formula; symmetry; case; theory; remark; result
HfZrO4; Cmmm; Er on Hf's site; r2SCAN with HSE06 band edges + a polaron self-interaction correction; "the host's gap may be too narrow; this method missed its lab check; 4f levels left out"; "acceptor ionization energy (0/1-) 0.60 eV; (0/1-) defect level below the bottom of the conduction band 4.70 eV"
clean (-111) face of HfO2 in the monoclinic phase; -; "O atom (bonded to 2 H, and to Hf of the surface; donating an H bond to O) of intact adsorbed H2O, areal coverage of 0.76 per square nanometer"; PBEsol ΔSCF on r2SCAN+rVV10 geometries; "its lab check passed, but had no case like this; at best metastable, as a reacted form is lower"; "O 1s binding energy (referenced to the vacuum level of the adsorbate-free surface, calibrated to one measured line) 538.17 eV; XPS chemical shift of O 1s from the substrate component 2.52 eV"
InGaZnO4 (amorphous, low density, 5.24 g/cm³); -; "Ga atom (neighbours O at 1.81, 1.81, 1.85 and 1.94 Å; nearest metal Zn at 3.02 Å; 2.34 Å from the defect) at interstitial H (charge +1; as a hydroxyl; nearest metals Ga at 2.3 Å, Zn at 2.6 Å, In at 2.6 Å, Zn at 3.1 Å and Zn at 3.4 Å)"; LAK ΔSCF on r2SCAN geometries; "not checked against measurements; a learned potential made the glass; without the cell's charged background, about 0.2 eV higher per unit of positive charge"; Ga 2p binding energy relative to the average for gallium in the defect-free film -0.01 eV
Si(111):H, one H on each top Si atom, after substituting F for 2.6 H per nm²; -; removal of one surface atom as SiF(g), 1.15 nm^2 surface supercell; RPBE//r2SCAN+rVV10; "not checked against measurements; an upper bound"; removal energy of the most easily removed site found, with surface species providing any ligands 5.21 eV